Q: What does PET-OMat-S (machine-learned potential) give for HfCuSn (P6₃/mmc, No. 194)?
A: The volume is 18.5 Å³/atom.